[SevenNet-0+D3(BJ) (machine-learned potential)] Ga₈As₅Sb₃ (space group Pmm2), Te incorporated on the As sublattice (site 1 of 4), substituted fraction x = 1/10: energy of substitution = 0.2 eV
[BEEF-vdW] Bi₂MnNiO₆ (space group P2₁/c), Sb incorporated on the Bi sublattice, substituted fraction x = 1/8 (remark: doubtful: it includes the strain energy of another functional's geometry): energy of substitution = 0.4 eV
[DFT (PBEsol)] Na₂AgPbCl₆ (space group R3), F incorporated on the Cl sublattice (site 2 of 2), substituted fraction x = 1/24: energy of substitution = -1.4 eV
[DFT (r2SCAN)] In6GaAs7 (space group P1), Te substituting for As (site 3 of 4), 1 in 14 (remark: doubtful): energy of substitution = 0.6 eV
[DFT (r2SCAN)] fluorite-type nickel disilicide, Bi incorporated on the Ni sublattice, substituted fraction x = 1/16 (remark: doubtful): energy of substitution = 6.9 eV
[hybrid DFT (HSE06)] stannite Cu₂HgGeS₄, Cd incorporated on the Cu sublattice, substituted fraction x = 1/8 (remark: doubtful: it includes the strain energy of another functional's geometry): energy of substitution = 0.8 eV
[r2SCAN+D3(BJ)] spinel zinc gallium oxide (space group Fd3̄m), Sc incorporated on the Ga sublattice, substituted fraction x = 1/8: energy of substitution = -3.8 eV
[PET-MAD-S 1.6 (machine-learned potential)] Ga6AsSb5 (space group C2), Si substituting for Ga (next to 4 Sb), 1 in 24: energy of substitution = 0.9 eV
[hybrid DFT (HSE06)] Si2GeSn (space group I212121), Pb substituting for Si (next to 2 Ge and 2 Si), 1 in 16: energy of substitution = 0.7 eV
[DFT (r2SCAN)] TaCo₃ (space group I4/mmm), Nb incorporated on the Ta sublattice, substituted fraction x = 1/8: energy of substitution = 0.2 eV
[DFT (PBEsol)] BaMgCu₂ (space group P6₃/mmc), Mn incorporated on the Cu sublattice, substituted fraction x = 1/16: energy of substitution = 1.4 eV
[r2SCAN+SOC] Pd₃Ag₁₃ (space group Amm2), Au incorporated on the Ag sublattice (site 4 of 7), substituted fraction x = 1/26 (remark: doubtful: it includes the strain energy of another functional's geometry): energy of substitution = -0.2 eV
[r2SCAN+D3(BJ)] Mg₃Sn₂ZnO₆ (space group Pm), Pb incorporated on the Sn sublattice (site 1 of 2), substituted fraction x = 1/4: energy of substitution = 0.0 eV
[DFT (LDA)] Na₂TlPO₄ (space group I4̄2m), S incorporated on the O sublattice, substituted fraction x = 1/16 (remark: doubtful: it includes the strain energy of another functional's geometry): energy of substitution = 3.1 eV
[SevenNet-0 (machine-learned potential)] delafossite YCuO2 (space group R-3m), Pb substituting for Y, 1 in 7: energy of substitution = 6.5 eV
[DFT (r2SCAN)] LaIrPdAs₂ (space group P4/nmm), Sn incorporated on the As sublattice (5-fold site), substituted fraction x = 1/16: energy of substitution = 0.6 eV
[DFT (r2SCAN)] tungstic oxide (space group P4̄2₁m), Zr incorporated on the W sublattice, substituted fraction x = 1/8 (remark: doubtful): energy of substitution = 1.0 eV
[DFT (PBEsol)] Mg₃CdSn₂O₈ (space group Imm2), N incorporated on the O sublattice (next to 1 Cd, 2 Mg and 1 Sn), substituted fraction x = 1/16: energy of substitution = 5.2 eV
[PET-OMAD-S (machine-learned potential)] mitrofanovite Pt3Te4 (space group R-3m), Y substituting for Pt (next to 6 Te), 1 in 21: energy of substitution = -0.8 eV
[r2SCAN+SOC] Y₂CS (space group P6₃/mmc), Si incorporated on the C sublattice, substituted fraction x = 1/8: energy of substitution = 1.2 eV
[DFT (r2SCAN)] Ba3Cr2O8 (space group R-3m), Fe substituting for Cr, 1 in 4 (remark: doubtful: it includes the strain energy of another functional's geometry): energy of substitution = 2.9 eV
[DFT (PBEsol)] YSc₅AlN₇ (space group Cm), O incorporated on the N sublattice (site 2 of 7), substituted fraction x = 1/14 (remark: doubtful: it relaxed to a cell whose proportions differ from the given one's by over 8%): energy of substitution = -3.1 eV
[DFT (r2SCAN)] Ba₃Au₂Zn₂P₄ (space group P3̄m1), Ga incorporated on the Zn sublattice, substituted fraction x = 1/8: energy of substitution = 0.5 eV
[DFT (r2SCAN)] Nb₃Te₄ (space group P6₃/m), Au incorporated on the Nb sublattice, substituted fraction x = 1/12: energy of substitution = 1.8 eV